Calculations on a Cl atom (bonded to Mo, and to 2 Cu of the surface; one of 2 alike) of intact adsorbed MoCl5 on pristine copper (111) substrate (coverage 1.14 per nm²) with r2SCAN ΔSCF on r2SCAN+rVV10 geometries (remark: not checked against measurements) yield a Cl 2p3/2 initial-state shift vs. H-bound Cl in HCl(g), adsorbate-free surface work function added of 0.21 eV.
With r2SCAN ΔSCF on r2SCAN+rVV10 geometries, we obtain for a Cl atom (in ClMoO2; bonded to Mo) of the adsorbed product of the step MoO2Cl2 → MoO2Cl* + Cl* on Ge(100)-p(2×2) (clean, buckled dimers) (coverage 0.78 per nm²) (remark: not checked against measurements; the product may have lower forms) an initial-state contribution to the chlorine 2p3/2 chemical shift from chlorine bonded to molybdenum in MoO<sub>2</sub>Cl<sub>2</sub> vapour of -0.82 eV.
With r2SCAN ΔSCF on r2SCAN+rVV10 geometries, we obtain for a Cl atom (bonded to Mo; one of 2 alike) of intact adsorbed MoOCl4 on TiN(111) covered by 2/3 ML O + 1/3 ML OH, both on the N sites that continue the bulk lattice (coverage 1.08 per nm²) (remark: not checked against measurements; an idealized termination; a bond of the surface opens) a Cl 2p3/2 initial-state shift vs. Mo-bound Cl in MoOCl<sub>4</sub>(g), adsorbate-free surface work function added of -2.78 eV.
Calculations on a Cl atom (in Cl2MoO2; bonded to Mo; one of 2 alike) of reacted MoO2Cl2 (turned into Cl3MoO2 (with Cl from the slab, on Si)) on Si(100)-(2×1), with one Cl on each dimer atom (coverage 0.85 per nm²) with r2SCAN ΔSCF on r2SCAN+rVV10 geometries (remark: not checked against measurements; other products may be lower) yield an initial-state contribution to the chlorine 2p3/2 chemical shift from chlorine bonded to molybdenum in MoO<sub>2</sub>Cl<sub>2</sub> vapour of -0.50 eV.
With r2SCAN ΔSCF on r2SCAN+rVV10 geometries, we obtain for a Cl atom (in Cl3Si; bonded to Si; one of 2 alike) of reacted Si2Cl6 (split into Cl2Si (on Ir and O), Cl3OSi (with O from the slab, on Ir) and Cl (on Ir)) on Ir(111) with one fcc-bound O atom per four top-layer Ir atoms (2×2 periodicity) (coverage 0.98 per nm²) (remark: not checked against measurements; other products may be lower) a Cl 2p3/2 initial-state shift vs. Si-bound Cl in Si<sub>2</sub>Cl<sub>6</sub>(g), adsorbate-free surface work function added of 0.41 eV.
With r2SCAN ΔSCF on r2SCAN+rVV10 geometries, we obtain for a Cl atom (bonded to O and Zr of the surface; accepting an H bond from O) of reacted Cl2 (split into Cl (on Zr) and ClHO (with OH from the slab, on Zr)) on hydroxylated monoclinic ZrO2(-111), with 4.5 bridging OH per nm² (coverage 0.75 per nm²) (remark: not checked against measurements; other products may be lower) an initial-state Cl 2p3/2 CLS vs Cl bonded to Cl in Cl<sub>2</sub>(g) of -0.16 eV.